First-principles data

Calculations on N-site-doped AlN (P63mc, [S]/([S]+[N]) = 2.78%, N_S = 1.3×10²¹ cm⁻³) (neutral-dopant supercell, cell held at the pristine r2SCAN lattice, mirror-only site symmetry, spin-orbit coupling omitted) with TASK on r²SCAN geometries (remark: not checked against measurements) yield a shift on doping of the lowest level into which the conduction band edge splits (majority spin) of -1.691 eV, a spectral weight of the lowest level into which the conduction band edge splits (majority spin) of 12 %, a shift on doping of the second-lowest level into which the conduction band edge splits (majority spin) of 0.073 eV and a spectral weight of the second-lowest level into which the conduction band edge splits (majority spin) of 77 %.
Calculations on ZnTe (F-43m) with N on 3.12% of the Te sites (5.6×10²⁰ cm⁻³) (periodic array of neutral dopants, at the undoped r2SCAN+rVV10 lattice, no spin-orbit coupling) with TASK on r²SCAN geometries (remark: not checked against measurements) yield a shift on doping of the lowest level into which the conduction band edge splits of -0.565 eV, a spectral weight of the lowest level into which the conduction band edge splits of 51 %, a shift on doping of the second-lowest level into which the conduction band edge splits of 0.182 eV and a spectral weight of the second-lowest level into which the conduction band edge splits of 40 %.
Calculations on AlN (space group P63mc) with 1.39% Te occupancy of the N sites (6.7×10²⁰ Te atoms per cm³) (neutral-dopant supercell, cell held at the pristine r2SCAN lattice, mirror-only site symmetry, spin-orbit coupling omitted) with TASK on r²SCAN geometries (remark: not checked against measurements) yield a shift on doping of the lowest level into which the conduction band edge splits (minority spin) of -0.118 eV, a spectral weight of the lowest level into which the conduction band edge splits (minority spin) of 78 %, a shift on doping of the second-lowest level into which the conduction band edge splits (minority spin) of 0.407 eV and a spectral weight of the second-lowest level into which the conduction band edge splits (minority spin) of 13 %.
Calculations on O-doped Ge (Fd-3m, 3.4×10²⁰ cm⁻³, 0.781 at.% substitutional O) (periodic array of neutral dopants, at the undoped r2SCAN lattice, site symmetry mm2, no spin-orbit coupling, conduction band edge taken at L) with TASK on r²SCAN geometries (remark: not checked against measurements; another form is close in energy, and other methods may prefer it; its carriers are neither clearly free nor bound) yield a shift on doping of the lowest level into which the conduction band edge splits of -0.144 eV, a spectral weight of the lowest level into which the conduction band edge splits of 13 %, a shift on doping of the second-lowest level into which the conduction band edge splits of -0.034 eV, a spectral weight of the second-lowest level into which the conduction band edge splits of 9 %, a shift on doping of the third-lowest level into which the conduction band edge splits of 0.036 eV and a spectral weight of the third-lowest level into which the conduction band edge splits of 25 %.
Calculations on 2H-WS2 (P63/mmc) with Cl on 6.25% of the S sites (2.3×10²¹ cm⁻³) (bulk layered crystal, periodic array of neutral dopants, at the undoped r2SCAN+rVV10 lattice, site symmetry 3m, no spin-orbit coupling) with r²SCAN on r²SCAN+rVV10 geometries (remark: not checked against measurements; another form is close in energy, and other methods may prefer it) yield a shift on doping of the lowest level into which the conduction band edge splits of -0.426 eV, a spectral weight of the lowest level into which the conduction band edge splits of 22 %, a shift on doping of the second-lowest level into which the conduction band edge splits of -0.199 eV, a spectral weight of the second-lowest level into which the conduction band edge splits of 30 %, a shift on doping of the third-lowest level into which the conduction band edge splits of -0.081 eV and a spectral weight of the third-lowest level into which the conduction band edge splits of 30 %.
With r²SCAN, we obtain for AlAs (F-43m) at a substitutional C doping level of 6.8×10²⁰ cm⁻³ (As-site dopant fraction x = 3.12%) (regularly spaced neutral dopants, constrained to the pristine r2SCAN cell, no SO coupling) (remark: not checked against measurements) a shift on doping of the lowest level into which the conduction band edge splits of 0.000 eV, a spectral weight of the lowest level into which the conduction band edge splits of 66 %, a shift on doping of the second-lowest level into which the conduction band edge splits of 0.099 eV and a spectral weight of the second-lowest level into which the conduction band edge splits of 31 %.
Calculations on Ge-doped cubic SrTiO$_{3}$ (Pm-3m) with 12.5% of the Ti sites substituted (2.1×10²¹ cm⁻³) (regularly spaced neutral dopants, constrained to the pristine r2SCAN cell, no SO coupling) with HSE06 on r²SCAN geometries (remark: not checked against measurements) yield a shift on doping of the lowest level into which the conduction band edge splits of -29.518 eV, a spectral weight of the lowest level into which the conduction band edge splits of 8 %, a shift on doping of the second-lowest level into which the conduction band edge splits of 0.066 eV, a spectral weight of the second-lowest level into which the conduction band edge splits of 68 %, a shift on doping of the third-lowest level into which the conduction band edge splits of 0.507 eV and a spectral weight of the third-lowest level into which the conduction band edge splits of 22 %.
With LAK on r²SCAN+rVV10 geometries, we obtain for 2H-MoTe2 (P63/mmc) with Ru on 4.17% of the Mo sites (5.4×10²⁰ cm⁻³) (bulk layered crystal, periodic array of neutral dopants, at the undoped r2SCAN+rVV10 lattice, site symmetry mm2, no spin-orbit coupling) (remark: not checked against measurements; another form is close in energy, and other methods may prefer it) a shift on doping of the lowest level into which the conduction band edge splits of 0.004 eV, a spectral weight of the lowest level into which the conduction band edge splits of 72 %, a shift on doping of the second-lowest level into which the conduction band edge splits of 0.198 eV and a spectral weight of the second-lowest level into which the conduction band edge splits of 12 %.
Calculations on W-doped cubic SrTiO$_{3}$ (Pm-3m) with 12.5% of the Ti sites substituted (2.1×10²¹ cm⁻³) (regularly spaced neutral dopants, constrained to the pristine r2SCAN cell, no SO coupling) with LAK on r²SCAN geometries (remark: not checked against measurements) yield a shift on doping of the lowest level into which the conduction band edge splits of -0.189 eV, a spectral weight of the lowest level into which the conduction band edge splits of 70 %, a shift on doping of the second-lowest level into which the conduction band edge splits of 0.222 eV and a spectral weight of the second-lowest level into which the conduction band edge splits of 28 %.
Calculations on GaP (space group F-43m) doped with C to 1.5×10²¹ cm⁻³ (6.25% substitution of Ga) (regularly spaced neutral dopants, constrained to the pristine r2SCAN cell, no SO coupling) with LAK on r²SCAN geometries (remark: not checked against measurements; the conduction band edge is ill-defined) yield a shift on doping of the lowest level into which the conduction band edge splits (minority spin) of -0.443 eV, a spectral weight of the lowest level into which the conduction band edge splits (minority spin) of 21 %, a shift on doping of the second-lowest level into which the conduction band edge splits (minority spin) of -0.032 eV and a spectral weight of the second-lowest level into which the conduction band edge splits (minority spin) of 61 %.
With r²SCAN, we obtain for crystalline silicon (Fd-3m) doped to 1.5×10²¹ cm⁻³ with substitutional titanium (3.12 atomic percent) (regularly spaced neutral dopants, constrained to the pristine r2SCAN cell, no SO coupling) (remark: not checked against measurements) a shift on doping of the lowest level into which the conduction band edge splits of -0.196 eV, a spectral weight of the lowest level into which the conduction band edge splits of 52 %, a shift on doping of the second-lowest level into which the conduction band edge splits of 0.343 eV, a spectral weight of the second-lowest level into which the conduction band edge splits of 21 %, a shift on doping of the third-lowest level into which the conduction band edge splits of 0.730 eV and a spectral weight of the third-lowest level into which the conduction band edge splits of 15 %.
With r²SCAN, we obtain for SiGe (F-43m) with S on 3.12% of the Si sites (7.3×10²⁰ cm⁻³) (ordered alloy, periodic array of neutral dopants, at the undoped r2SCAN lattice, site symmetry -43m, no spin-orbit coupling) (remark: not checked against measurements; another form is close in energy, and other methods may prefer it; its carriers are neither clearly free nor bound; the conduction band edge is ill-defined) a shift on doping of the lowest level into which the conduction band edge splits of -0.279 eV, a spectral weight of the lowest level into which the conduction band edge splits of 39 %, a shift on doping of the second-lowest level into which the conduction band edge splits of 0.002 eV, a spectral weight of the second-lowest level into which the conduction band edge splits of 26 %, a shift on doping of the third-lowest level into which the conduction band edge splits of 0.195 eV and a spectral weight of the third-lowest level into which the conduction band edge splits of 33 %.
With LAK on r²SCAN geometries, we obtain for AlAs (F-43m) at a substitutional O doping level of 6.8×10²⁰ cm⁻³ (As-site dopant fraction x = 3.12%) (neutral dopants in a periodic supercell, lattice constants fixed at the undoped r2SCAN values, 3m site symmetry, without SOC) (remark: not checked against measurements) a shift on doping of the lowest level into which the conduction band edge splits (minority spin) of -0.481 eV, a spectral weight of the lowest level into which the conduction band edge splits (minority spin) of 8 %, a shift on doping of the second-lowest level into which the conduction band edge splits (minority spin) of 0.020 eV, a spectral weight of the second-lowest level into which the conduction band edge splits (minority spin) of 65 %, a shift on doping of the third-lowest level into which the conduction band edge splits (minority spin) of 0.206 eV and a spectral weight of the third-lowest level into which the conduction band edge splits (minority spin) of 24 %.
With TASK on r²SCAN geometries, we obtain for diamond (space group Fd-3m) doped with 1.56 at.% substitutional tellurium on carbon sites (2.8×10²¹ atoms/cm³) (neutral dopants in a periodic supercell, lattice constants fixed at the undoped r2SCAN values, 3m site symmetry, without SOC) (remark: not checked against measurements; another form is close in energy, and other methods may prefer it; the conduction band edge is ill-defined) a shift on doping of the lowest level into which the conduction band edge splits of -0.881 eV, a spectral weight of the lowest level into which the conduction band edge splits of 31 %, a shift on doping of the second-lowest level into which the conduction band edge splits of -0.158 eV, a spectral weight of the second-lowest level into which the conduction band edge splits of 47 %, a shift on doping of the third-lowest level into which the conduction band edge splits of 0.250 eV and a spectral weight of the third-lowest level into which the conduction band edge splits of 14 %.
Calculations on ruthenium-doped 2H-WS$_{2}$ (P63/mmc) at a doping level of 7.7×10²⁰ atoms/cm³ (4.17% W-site substitution) (no SOC, bulk layered, periodic neutral dopants at the undoped r2SCAN+rVV10 lattice constants, mm2 site) with r²SCAN on r²SCAN+rVV10 geometries (remark: not checked against measurements; another form is close in energy, and other methods may prefer it) yield a shift on doping of the lowest level into which the conduction band edge splits of -0.355 eV, a spectral weight of the lowest level into which the conduction band edge splits of 11 %, a shift on doping of the second-lowest level into which the conduction band edge splits of -0.199 eV, a spectral weight of the second-lowest level into which the conduction band edge splits of 11 %, a shift on doping of the third-lowest level into which the conduction band edge splits of -0.019 eV and a spectral weight of the third-lowest level into which the conduction band edge splits of 37 %.
Calculations on 3C-SiC:Tl (F-43m, 1.56% of C sites, [Tl] = 7.6×10²⁰ cm⁻³) (regularly spaced neutral dopants, constrained to the pristine r2SCAN cell, no SO coupling) with r²SCAN (remark: not checked against measurements; its carriers are neither clearly free nor bound) yield a shift on doping of the lowest level into which the conduction band edge splits (majority spin) of -0.211 eV, a spectral weight of the lowest level into which the conduction band edge splits (majority spin) of 31 %, a shift on doping of the second-lowest level into which the conduction band edge splits (majority spin) of 0.093 eV and a spectral weight of the second-lowest level into which the conduction band edge splits (majority spin) of 65 %.
With r²SCAN, we obtain for Te-doped 4H-SiC (P6₃mc, 1.56% of C sites substituted, 7.6×10²⁰ cm⁻³) (ordered neutral dopants, h site next to 4 Si, undoped-host r2SCAN lattice, site symmetry Cs, no SOC) (remark: not checked against measurements; another form is close in energy, and other methods may prefer it) a shift on doping of the lowest level into which the conduction band edge splits of -0.926 eV, a spectral weight of the lowest level into which the conduction band edge splits of 13 %, a shift on doping of the second-lowest level into which the conduction band edge splits of -0.112 eV, a spectral weight of the second-lowest level into which the conduction band edge splits of 15 %, a shift on doping of the third-lowest level into which the conduction band edge splits of -0.022 eV and a spectral weight of the third-lowest level into which the conduction band edge splits of 59 %.
With r²SCAN, we obtain for InGaZnO4 (R3m) with Pb on 11.1% of the In sites (1.4×10²¹ cm⁻³) (crystal with Ga and Zn in separate layers, periodic array of neutral dopants, at the undoped r2SCAN lattice, no spin-orbit coupling) (remark: not checked against measurements; its carriers are neither clearly free nor bound; the conduction band edge is ill-defined) a shift on doping of the lowest level into which the conduction band edge splits (majority spin) of -0.754 eV, a spectral weight of the lowest level into which the conduction band edge splits (majority spin) of 59 %, a shift on doping of the second-lowest level into which the conduction band edge splits (majority spin) of 0.770 eV and a spectral weight of the second-lowest level into which the conduction band edge splits (majority spin) of 40 %.
With LAK on r²SCAN geometries, we obtain for Zn$_{2}$SnO$_{4}$ (P$_{4122}$) with Sb/(Sb+Zn) = 3.12% (7.7×10²⁰ cm⁻³) (periodically repeated neutral dopants, site with 4 O neighbors and point symmetry 2, r2SCAN lattice constants of the pristine host, no SOC) (remark: not checked against measurements) a shift on doping of the lowest level into which the conduction band edge splits of -1.491 eV, a spectral weight of the lowest level into which the conduction band edge splits of 23 %, a shift on doping of the second-lowest level into which the conduction band edge splits of 0.289 eV and a spectral weight of the second-lowest level into which the conduction band edge splits of 75 %.
Calculations on carbon-doped InAlP$_{2}$ (P-4m2) containing 6.8×10²⁰ cm⁻³ of substitutional C_Al (6.25% of that sublattice) (ordered alloy, neutral dopant supercell, cell not relaxed after doping (undoped r2SCAN lattice), m site, no spin-orbit) with LAK on r²SCAN geometries (remark: not checked against measurements; another form is close in energy, and other methods may prefer it) yield a shift on doping of the lowest level into which the conduction band edge splits (minority spin) of -0.667 eV, a spectral weight of the lowest level into which the conduction band edge splits (minority spin) of 8 %, a shift on doping of the second-lowest level into which the conduction band edge splits (minority spin) of -0.043 eV, a spectral weight of the second-lowest level into which the conduction band edge splits (minority spin) of 9 %, a shift on doping of the third-lowest level into which the conduction band edge splits (minority spin) of 0.082 eV and a spectral weight of the third-lowest level into which the conduction band edge splits (minority spin) of 40 %.
With HSE06 on r²SCAN geometries, we obtain for AlN (P63mc) with Se on 6.25% of the N sites (3.0×10²¹ cm⁻³) (periodic array of neutral dopants, at the undoped r2SCAN lattice, no spin-orbit coupling) (remark: not checked against measurements; the structure may be peculiar to so small a cell; the conduction band edge is ill-defined) a shift on doping of the lowest level into which the conduction band edge splits (minority spin) of -0.608 eV, a spectral weight of the lowest level into which the conduction band edge splits (minority spin) of 46 %, a shift on doping of the second-lowest level into which the conduction band edge splits (minority spin) of 0.569 eV and a spectral weight of the second-lowest level into which the conduction band edge splits (minority spin) of 40 %.
With LAK on r²SCAN geometries, we obtain for Zn$_{2}$SnO$_{4}$ (P$_{4122}$) with Ge at 1.5×10²¹ cm⁻³ on 6.25% of Zn sites (periodically repeated neutral dopants, site with 4 O neighbors and point symmetry 2, r2SCAN lattice constants of the pristine host, no SOC) (remark: not checked against measurements; another form is close in energy, and other methods may prefer it; the conduction band edge is ill-defined) a shift on doping of the lowest level into which the conduction band edge splits of -0.915 eV, a spectral weight of the lowest level into which the conduction band edge splits of 56 %, a shift on doping of the second-lowest level into which the conduction band edge splits of 0.826 eV and a spectral weight of the second-lowest level into which the conduction band edge splits of 42 %.
Calculations on BAs (space group F-43m) doped with S to 1.1×10²¹ cm⁻³ (3.12% substitution of As) (regularly spaced neutral dopants, constrained to the pristine r2SCAN cell, no SO coupling) with r²SCAN (remark: not checked against measurements) yield a shift on doping of the lowest level into which the conduction band edge splits of -0.112 eV, a spectral weight of the lowest level into which the conduction band edge splits of 87 %, a shift on doping of the second-lowest level into which the conduction band edge splits of -0.051 eV and a spectral weight of the second-lowest level into which the conduction band edge splits of 9 %.
With TASK on r²SCAN geometries, we obtain for Se-substituted GaAlAs$_{2}$ (P-4m2, 6.25% of the As sublattice, dopant concentration 1.4×10²¹ cm⁻³) (non-SOC calculation, ordered alloy host at its undoped r2SCAN lattice constants, periodic neutral impurity array) (remark: not checked against measurements) a shift on doping of the lowest level into which the conduction band edge splits of -0.188 eV, a spectral weight of the lowest level into which the conduction band edge splits of 49 %, a shift on doping of the second-lowest level into which the conduction band edge splits of -0.079 eV and a spectral weight of the second-lowest level into which the conduction band edge splits of 50 %.